{"compound": "loss of I⁻ from CClI on gas-phase electron attachment to leave neutral CCl", "method": "r²SCAN-D4//ωB97X-D3(BJ)", "remark": "not checked against measurements", "E_th (thermochemical, 0 K) [eV]": -0.98}
{"compound": "gas-phase ion-pair formation e⁻ + SnMe3(CF3) → SnMe2(CF3)⁺ + CH3⁻ + e⁻", "method": "ωB97M-V//ωB97X-D3(BJ)", "remark": "not checked against measurements", "E_th (thermochemical, 0 K) [eV]": 10.10}
{"compound": "the gas-phase dissociative ionization e⁻ + RuCpH → RuH + Cp⁺ + 2 e⁻", "method": "PBE0-D3(BJ)//ωB97X-D3(BJ)", "remark": "not checked against measurements", "E_th (thermochemical, 0 K) [eV]": 11.84}
{"compound": "dissociative ionization of gaseous WFCl into WCl + F⁺ + 2 e⁻ by electron impact", "method": "CCSD(T)//ωB97X-D3(BJ)", "remark": "not checked against measurements; includes a large, rough spin-orbit shift; a ground state's spin is unsure", "E_th (thermochemical, 0 K) [eV]": 23.34}
{"compound": "dissociative ionization of gaseous TiCl₂(NH₂)₂ into TiCl(NH₂)₂ + Cl⁺ + 2 e⁻ by electron impact", "method": "B2GP-PLYP-D3(BJ)//ωB97X-D3(BJ)", "remark": "not checked against measurements", "E_th (thermochemical, 0 K) [eV]": 17.25}
{"compound": "the gas-phase ion-pair formation e⁻ + Zr(NH2)4 → Zr(NH2)3⁺ + NH2⁻ + e⁻", "method": "B2GP-PLYP-D3(BJ)//ωB97X-D3(BJ)", "remark": "not checked against measurements", "E_th (thermochemical, 0 K) [eV]": 9.35}
{"compound": "the gas-phase ion-pair formation e⁻ + YH(OEt)2 → YH(OEt)⁺ + OEt⁻ + e⁻", "method": "PBE0-D3(BJ)//ωB97X-D3(BJ)", "remark": "not checked against measurements", "E_th (thermochemical, 0 K) [eV]": 8.88}
{"compound": "Pt–S bond cleavage on electron attachment to gas-phase PtS giving S⁻ and neutral Pt", "method": "ωB97M-V//ωB97X-D3(BJ)", "remark": "not checked against measurements; unsure, as CCSD(T) disagrees; includes a large, rough spin-orbit shift; a ground state's spin is unsure", "E_th (thermochemical, 0 K) [eV]": 1.57}
{"compound": "the gas-phase dissociative electron attachment e⁻ + CHFBrI → CHFI⁻ + Br", "method": "B2GP-PLYP-D3(BJ)//ωB97X-D3(BJ)", "remark": "not checked against measurements", "E_th (thermochemical, 0 K) [eV]": 1.21}
{"compound": "gas-phase dissociative electron attachment e⁻ + CH3CHFCH3 → iPr + F⁻", "system": "parent molecule: 2-fluoropropane", "method": "CCSD(T)//ωB97X-D3(BJ)", "remark": "not checked against measurements", "E_th (thermochemical, 0 K) [eV]": 1.55}
{"compound": "dissociative ionization of gaseous GeHFCl into GeHF + Cl⁺ + 2 e⁻ by electron impact", "method": "CCSD(T)//ωB97X-D3(BJ)", "remark": "not checked against measurements", "E_th (thermochemical, 0 K) [eV]": 15.40}
{"compound": "the gas-phase ion-pair formation e⁻ + FeBr2(CO)4 → FeBr(CO)4⁺ + Br⁻ + e⁻", "method": "PBE0-D3(BJ)//ωB97X-D3(BJ)", "remark": "not checked against measurements; a ground state's spin is unsure", "E_th (thermochemical, 0 K) [eV]": 6.93}